compound, symmetry, case, functional, remark, result
interstitial O at the asymmetric 48.9° grain boundary (1 -4 0)/(-10 -2 7) (Σ51) in bcc Mo, -, "site ranked 36 of 121 from the most stable by a learned potential, 0.81 solute atoms per nm²", DFT-PBEsol, not checked against measurements, "binding energy relative to the solute's most stable bulk Mo site, negative when bound -2.00 eV"
amorphous In-Zn mixed oxide with a molar In-to-Zn ratio of 1:2, -, "Zn atom (bonded to 4 O; 3.58 Å from the defect) at interstitial H (charge +1; as a hydroxyl; nearest metals Zn at 2.5 Å, Zn at 2.6 Å, In at 2.6 Å, In at 2.6 Å and Zn at 2.8 Å)", DFT-r2SCAN, "not checked against measurements; a learned potential made the glass; without the cell's charged background, about 0.2 eV higher per unit of positive charge; with the core hole its sign may differ", initial-state Zn 1s core-level binding energy shift relative to the Zn average in the defect-free film 0.10 eV; defect-induced initial-state shift in the Zn 1s binding energy of the same atom 0.07 eV
anatase TiO2 supercell of 8 formula units containing 2 W substituted for Ti and 1 Ti vacancy, -, "lowest arrangement found, stress-free", HSE06 on r2SCAN+rVV10 geometries, the same calculation in r2SCAN+rVV10 missed its lab check; these methods wrongly put other TiO2 phases below rutile, energy relative to rutile -20.8 meV per formula unit
underdense amorphous InGaZnO4 of density 5.53 g/cm³, -, "O atom (bonded to 2 In and 2 Zn; 3.35 Å from the defect) at an O vacancy holding one H (charge +1; as H on metal; the missing O was bonded to 3 In and 1 Ga; nearest metals Ga at 1.9 Å, In at 2.2 Å, In at 2.4 Å, In at 2.6 Å and Zn at 3.3 Å)", DFT-r2SCAN, "not checked against measurements; a learned potential made the glass; includes a lasting rearrangement of the glass; without the cell's charged background, about 0.2 eV higher per unit of positive charge; with the core hole its sign may differ", initial-state O 1s core-level binding energy shift relative to the O average in the defect-free film -0.27 eV; defect-induced initial-state shift in the O 1s binding energy of the same atom 0.08 eV
α-cristobalite SiO2(101) surface with a single-silanol density of 4.9 nm⁻², -, "reaction O-Zr(NMe2)3* + H2O → O-Zr(NMe2)2(OH)* + HNMe2 (co-reactant's ligand exchange; following O-H* + Zr(NMe2)4 → O-Zr(NMe2)3* + HNMe2; the grafted Zr is bonded to one O and one OH of the surface), 1.63 nm² cell", ωB97M-V//r2SCAN+rVV10, not checked against measurements; the starting surface has a lower form, "pre-reaction adsorption energy, negative when bound -0.75 eV; ΔE_rxn from the separated reactants to the separated products, at the most favourable site found -0.68 eV"
hydroxylated m-HfO2(-111) (2.3 terminal OH and 2.3 μ-OH per nm²), -, "band of the skeletal bend at Hf bonded to seven O (mixed with the symmetric Hf-O stretch of OH bonded to two Hf; skeletal bend at Hf bonded to two Cl and four O; 2 modes per cell) at the reacting site after the step O-HfCl3* + H2O → O-HfCl2(OH)* + HCl (earlier: HfCl4 binds at O-H and loses Cl as HCl), 1.3 nm² cell", DFT-PBEsol, "such values missed their lab check in r2SCAN+rVV10; the product may have lower forms; less sure, as it couples to atoms that were held", harmonic band position averaged over modes with intensities as weights 499 cm^-1
gaseous In(O2CH)3⁺, -, "doublet, rearranged, cation of: tris(formato)indium", ωB97X-D3(BJ), -, energy of zero-point vibrations 1.907 eV
the reaction Ni(CO)4* → Ni(CO)3* + CO* on Si-terminated NiSi2(111), -, -, rev-vdW-DF2, this method puts whole depositions too far uphill, "surface reaction energy ΔE, each adsorbate in its own cell -0.16 eV"
Co at the Σ9 (114)[1-10] symmetric tilt grain boundary in fcc Cu, -, one solute atom per 1.08 nm², DFT-PBEsol, the same calculation in r2SCAN missed its lab check, "E_seg at the most favorable segregation site, relative to a substitutional site in bulk Cu (negative if bound) 0.09 eV"
gas-phase conversion of Co(CH2CHCH2)(CO)3 to CoCl(CO)3 via protonolysis by HCl with release of CH3CHCH2, -, -, PW6B95-D3(BJ)//ωB97X-D3(BJ), the same calculation in ωB97M-V missed its lab check on activation energies, "enthalpy of activation at 298 K (triplet pathway, from separated reactants) 68.2 kJ/mol"
adsorbate-free Ru (0001) facet, -, "C atom (in C10H9Ru; bonded to 2 C and Ru, and to 3 Ru of the surface) of the adsorbed product of the step RuCp2 → C10H9Ru* + H* (RuCp2 dissociates at a C-H bond of a ring), coverage 0.99 per nm²", r2SCAN ΔSCF on r2SCAN+rVV10 geometries, not checked against measurements; the product may have lower forms, "C 1s core-level shift relative to C bonded to H, 2 C and Ru in gas-phase RuCp2 (adsorbate-free surface's work function added) -0.45 eV; initial-state part of the C 1s shift (relative to C bonded to H, 2 C and Ru in gaseous RuCp2, after adding the adsorbate-free surface's work function) 2.30 eV; final-state (screening) part of the C 1s shift (relative to C bonded to H, 2 C and Ru in gaseous RuCp2, after adding the adsorbate-free surface's work function) -2.75 eV"
intermetallic Pd13Ga5, #12, "r2SCAN structure, axes b < c < a", r2SCAN + Boltzmann transport with a constant relaxation time, this method missed its lab check on Hall coefficients for a constant mean free path, orientationally averaged weak-field ordinary Hall coefficient at 295 K -1.90 ×10⁻¹⁰ m³/C
clean TiN(100), -, "1,3-diisopropylimidazol-2-ylidene adsorbed, 1.16 nm² cell", r2SCAN+rVV10, crowded by its periodic images, dipole moment change per cell upon adsorption (positive end outward = positive) 0.70 e Å; ΔWF upon adsorption -1.10 eV; zero-point energy correction to the adsorption energy 0.02 eV; molar entropy of adsorption (harmonic) at 250 °C and 1 bar -187 J/(mol K)
"amorphous multicomponent oxide with In, Ga and Zn cations in a mole ratio of 1:3:2", -, "Ga atom (neighbours O at 1.84, 1.84 and 1.90 Å; H at 1.58 Å; nearest metal In at 3.00 Å; 1.58 Å from the defect) at an O vacancy holding one H (charge -1; as H on metal; the missing O was bonded to 2 In and 1 Ga; nearest metals In at 1.4 Å, In at 1.8 Å, Ga at 2.3 Å, Zn at 3.4 Å and Zn at 3.4 Å)", HSE06 ΔSCF on r2SCAN geometries, "not checked against measurements; a learned potential made the glass; metals trap two of the electrons, and in HSE06 such forms are almost never as stable as charge +1; without the cell's charged background, about 0.2 eV higher per unit of positive charge", XPS chemical shift ΔE_b of the Ga 2p level relative to its mean in the defect-free film -0.43 eV
amorphous Al2O3 with 7.2 OH per nm², -, "N atom (in C6H19AlN3; bonded to 2 C and Al; accepting an H bond from O) of reacted Al(NMe2)3 (turned into C6H19AlN3 (with H from the slab, on Al and O)), coverage 0.90 per nm²", HSE06 ΔSCF on r2SCAN+rVV10 geometries, "not checked against measurements; one small patch, and a learned potential made the glass; the surface is metastable, as it has a lower form; other products may be lower", N 1s binding energy shift relative to N bonded to 2 C and Al in gas-phase Al(NMe2)3 -0.03 eV
amorphous In-Zn oxide (In:Zn = 5:1), -, "In atom (neighbours O at 2.05, 2.21, 2.23, 2.23, 2.33 and 2.52 Å; nearest metal In at 3.11 Å; 6.82 Å from the defect) at an O vacancy holding one H (charge 0; as H on metal; the missing O was bonded to 3 In and 1 Zn; nearest metals Zn at 2.1 Å, In at 2.1 Å, In at 2.2 Å, In at 2.4 Å and In at 3.4 Å)", LAK on r2SCAN geometries, not checked against measurements; a learned potential made the glass; it may ionize in a larger cell; the isotropic part lacks core polarization; this form is never the stable one in HSE06, Fermi contact term for ¹¹⁵In 54.6 MHz; smallest-magnitude principal value of the ¹¹⁵In hyperfine tensor 52.3 MHz; ¹¹⁵In A-tensor principal value (middle by absolute value) 53.0 MHz; ¹¹⁵In hyperfine coupling tensor principal component (largest in magnitude) 58.5 MHz
cyclic fragment cyclo[C(CH3)CH2CH2CH2CH] on the Si-terminated PtSi(011) slab (cell axes b < a < c), -, -, RPBE//rev-vdW-DF2, the same calculation in rev-vdW-DF2 missed its lab check, "binding energy to the surface (negative if bound) -0.64 eV; E_f (vs. CH4(g), H2(g)) 5.34 eV"
gas-phase ligand exchange Ru(C2H5)Cp(CO)2 + AlH(CH3)2 → RuHCp(CO)2 + Al(C2H5)(CH3)2, -, -, PBE0-D3(BJ)//ωB97X-D3(BJ), not checked against measurements, enthalpy of the singlet transition state relative to the separated reactants at 298 K 101.4 kJ/mol
the reaction TiCl4* + Si* → TiCl3* + SiCl* on Si/Ti-terminated C54-TiSi2(131) (axes a < b < c), -, -, harmonic transition-state theory on optB88-vdW//rev-vdW-DF2, "the same calculation in rev-vdW-DF2 missed its lab check on barriers; the barrier may be too low, as DFT didn't follow the whole path", "lg(k_f/s⁻¹) at 200 °C, site-normalised, unit coverages 3.4; lg(k_f/s⁻¹) at 300 °C, site-normalised, unit coverages 5.0; lg(k_f/s⁻¹) at 400 °C, site-normalised, unit coverages 6.2; base-10 logarithm of the per-site reverse rate constant in s⁻¹ at 300 °C and unit coverages 3.8"
"amorphous multicomponent oxide with In, Ga and Zn cations in a mole ratio of 3:1:2", -, "Zn atom (bonded to 4 O at 1.91 to 2.15 Å), defect-free, quenched sample 2", r2SCAN with semicore states, such values missed their lab check; a learned potential made the glass, C_Q(⁶⁷Zn) 28.2 MHz
amorphous In-Ga-Zn oxide (In:Ga:Zn = 4:2:3), -, "In atom (bonded to 6 O; 2.82 Å from the defect) at an O vacancy holding two H (charge +2; as one H on metal and a hydroxyl; the missing O was bonded to 3 In and 1 Zn; nearest metals In at 2.0 Å, Zn at 2.1 Å, In at 2.3 Å, In at 2.7 Å and Ga at 3.1 Å)", LAK on r2SCAN geometries, "such values missed their lab check, which had only other elements; a learned potential made the glass", ¹¹⁵In NQCC (C_Q) -149 MHz
GaN (gallium nitride), #186, "interstitial F at the threading edge (a-type) dislocation, Burgers vector 1/3⟨11-20⟩, line along [0001], glide plane (1-100), core structure: 5/7 ring, one defect per 10.4 Å of line", DFT-r2SCAN, this method missed its lab check in Si, "segregation energy to the dislocation with E_F at VBM + 1.14 eV, sign chosen so that positive means attraction 4.10 eV; segregation energy to the dislocation with E_F at VBM + 1.99 eV, sign chosen so that positive means attraction 3.17 eV"
BaPtGe3 (barium platinum germanide), #107, r2SCAN structure, HSE06 + Boltzmann transport with a constant mean free path, the same calculation in r2SCAN missed its lab check; a component's sign depends on the scattering that is assumed, weak-field ordinary Hall coefficient at 295 K with the magnetic field along the a axis -0.077 ×10⁻¹⁰ m³/C; low-field ordinary Hall coefficient R_H at 295 K for B ∥ c 4.35 ×10⁻¹⁰ m³/C; orientationally averaged weak-field ordinary Hall coefficient at 295 K 1.40 ×10⁻¹⁰ m³/C
lone gallium atom on a free-standing one-layer 1H-NbS2 membrane with one missing S atom in the top face, -, -, RPBE on rev-vdW-DF2 geometries, not checked against measurements, "energy barrier for penetration through the sheet from above, measured from the landing site 3.11 eV; activation energy for passing through the sheet from below, starting from the landing site 3.40 eV"
clean (10-10) surface of wurtzite ZnO, -, "surface Zn atom (bonded to 3 O, and to N of the adsorbate; 0.1 Å below the adsorbate-free surface's top heavy atom; one of 2 alike) beside the adsorbed product of the step Hf(NEtMe)4 → Hf(NEtMe)3* + NEtMe*, coverage 0.75 per nm²", r2SCAN ΔSCF on r2SCAN+rVV10 geometries, "its lab check passed, but had no case like this; the product may have lower forms", "binding energy offset of the zinc 2p3/2 photoemission peak from the substrate's own peak 0.36 eV; Zn 2p3/2 XPS shift due to initial-state effects, measured from the substrate's own peak 0.49 eV; Zn 2p3/2 XPS shift due to final-state effects, measured from the substrate's own peak -0.13 eV"
clean (0001) surface of cobalt in comparison with amorphous SiO2 bearing 4.1 OH per square nanometer, -, "initial uptake of HfCl4 after the inhibitor 3-hexyne (100 Pa; a layer with a one-molecule gap in each cell wherever it stays), precursor at 10 Pa", transition-state theory on optB88-vdW//r2SCAN+rVV10 (no better than guessing on published processes), "r2SCAN+rVV10 missed its lab check on sticking probabilities; first steps on ideal surfaces, not a film's selectivity; one patch of a glass that a learned potential made; the limits are for a further step that takes 1 s or no time; the slab has a lower form; this approach missed its lab check on selectivity; uptake on Co(0001) is rough", minimum log10 ratio of the uptake rate on Co(0001) to that on SiO2 at 150 °C -9.1; minimum log10 ratio of the uptake rate on Co(0001) to that on SiO2 at 250 °C -10.5; minimum log10 ratio of the uptake rate on Co(0001) to that on SiO2 at 350 °C -11.4; upper limit of the log10 uptake-rate ratio Co(0001)/SiO2 at 150 °C 0.0; upper limit of the log10 uptake-rate ratio Co(0001)/SiO2 at 250 °C 0.0; upper limit of the log10 uptake-rate ratio Co(0001)/SiO2 at 350 °C 0.0
ZrSi2 (zirconium silicide), #63, "substitutional Ge impurity at the Si site, the 4c Si site whose nearest neighbor is Si at 2.60 Å", RPBE, not checked against measurements, "relative formation energy of Ge (most stable site = 0) under extreme Zr-rich conditions, at which a native defect forms at no energy cost 0.00 eV; relative formation energy of Ge (most stable site = 0) under extreme Si-rich conditions, at which a native defect forms at no energy cost 0.00 eV; relative formation energy of Ge (most stable site = 0) at chemical potentials midway between the two limits 0.00 eV"
"β-Si3N4(0001) with mixed OH/NH termination (6.0 and 6.0 groups per nm², respectively)", -, "reaction N-H* + Mo(C6H6)2 → N-Mo(C6H6)(C6H6·H)*, 1.50 nm² cell", optB88-vdW//r2SCAN+rVV10, "r2SCAN+rVV10 missed its lab check on barriers; a higher saddle may lie on the way; a lower path may exist; from a constrained structure, not a true saddle; its electronic state is in doubt; the path was followed in a higher electronic state; the saddle may be that of another motion; the slab has a lower form", activation barrier from the adsorbed state 2.76 eV
CH3NHC on the Si-terminated (111) surface of CoSi2, -, -, rev-vdW-DF2, -, Bader charge on the adsorbate (net) -0.57 e; ΔΦ (after minus before adsorption) at one adsorbate per 1.12 nm² -1.14 eV; maximum harmonic vibrational wavenumber of the adsorbate 3387 cm^-1
amorphous SiOₓ with x = 1.75, -, -, DD-PBE0 on r2SCAN+rVV10 cells, the glass is a bond-switching model, "theoretical HOMO-LUMO gap, band tails counted 8.06 eV"
c-Si, -, "complex formed by a substitutional In dopant and an interstitial C atom, charge 0, spin 1/2, about Cs symmetry, nucleus: Si with 4 Si at 2.33 to 2.36 Å, 3.41 Å from the atom with the most spin, mean of 2 alike", r2SCAN on HSE06 geometries, sensitive to the k-mesh, atomic spin population (Voronoi partitioning) 0.041 electrons
dissociative electron capture by gaseous MnBr(CO)5 to form the MnBr(CO)4⁻ anion and neutral CO, -, -, B2GP-PLYP-D3(BJ)//ωB97X-D3(BJ), not checked against measurements; spin-contaminated, 0 K thermochemical limit for the reaction -0.64 eV